1. YRh3Si2 [P6/mmm]: HSE06 + spin-orbit coupling intrinsic thermopower at 300 K -3 uV/K, intrinsic thermopower at 600 K -4 uV/K, intrinsic thermopower at 900 K -6 uV/K
2. CdCuAgSiS4 [I-4]: r2SCAN + spin-orbit coupling (remark: The undoped crystal's own electrons and holes change the coefficient by 10 μV/K or more up to 10¹⁸ per cm³ at 900 K, and the second set's often at heavier doping and lower temperature too. Those values hang on the gap, and on giving electrons and holes the same relaxation time. r2SCAN usually makes a gap too narrow. HSE06 gives these bands a gap of 2.10 eV) thermoelectric power of the undoped crystal parallel to the a axis at 900 K -543 uV/K, intrinsic c-axis thermopower at 900 K -570 uV/K
3. AgAlP2Se6 [C2]: r2SCAN + spin-orbit coupling intrinsic thermopower at 900 K -458 uV/K
4. IrSc3C4 [C2/m]: r2SCAN + spin-orbit coupling (remark: The undoped crystal's own electrons and holes change the coefficient by 10 μV/K or more up to 10²¹ per cm³ at 300 K, up to 10²¹ at 600 K and up to 10²¹ at 900 K, and the second set's often at heavier doping and lower temperature too. Those values hang on the overlap, and on giving electrons and holes the same relaxation time. r2SCAN can close a real gap) intrinsic thermopower at 300 K 26 uV/K, intrinsic thermopower at 600 K 20 uV/K, intrinsic thermopower at 900 K 18 uV/K